{"formula": "cubic Hf6InBi", "sg": "Pm-3", "case": "at the lattice parameters of Ti6InBi", "xc": "PBEsol", "Poisson's ratio (Voigt–Reuss–Hill average)": 0.360, "polycrystalline longitudinal sound velocity [km s⁻¹]": 4.487, "S-wave velocity of the polycrystalline material [km s⁻¹]": 2.096, "Debye temperature from elastic constants [K]": 269.7}
{"formula": "monoclinic ZnBr3", "sg": "C2", "xc": "RS-DDH", "calculated smallest direct gap [eV]": 4.411}
{"formula": "tetragonal AgAuZnSiS4", "sg": "I-4", "xc": "r2SCAN", "electron effective mass [m_e]": 0.20}
{"formula": "trigonal Mo2VSnSe8", "sg": "P3m1", "xc": "TM", "net spin moment [μB per atom]": 0.09}
{"formula": "RuPd3Ir2Si3", "sg": "Imm2", "xc": "PBEsol", "atomic volume [Å^3/atom]": 13.9}
{"formula": "trigonal In4Ga2P5As", "sg": "P3m1", "case": "under uniaxial strain of +4.5% in the [1-100] direction", "xc": "GW (G₀W₀@HSE06)", "calculated bandgap [eV]": 0.85}
{"formula": "monoclinic Zr3Si2GeN8", "sg": "Cm", "case": "under 10 GPa", "xc": "DD-r2SCANH", "calculated smallest direct gap [eV]": 1.674}
{"formula": "hexagonal ZrNi6Zn", "sg": "P-6m2", "xc": "HISS", "net spin moment [μB per atom]": 0.44}